With r2SCAN shifted to the HSE06 gap, we obtain for monoclinic CsAu(N3)4 (space group No. 15) a calculated onset energy in excess of the band gap E_g of 0.17 eV, a direct absorption edge (α = 10 μm⁻¹) of 3.39 eV, a direct contribution to the absorption coefficient at 589 nm of 0.00 per μm and an ideal solar conversion efficiency of a 0.5 micron thick PV cell without phonon-assisted absorption of 6.5 %.
Calculations on trigonal NiCl3 (space group No. 149) with r2SCAN+U+rVV10 shifted to the HSE06 gap yield a calculated onset energy in excess of the band gap E_g of 0.12 eV, a direct absorption edge (α = 10 μm⁻¹) of 2.06 eV, a direct contribution to the absorption coefficient at 589 nm of 8.3 per μm and an ideal solar conversion efficiency of a 0.5 micron thick PV cell without phonon-assisted absorption of 23.8 %.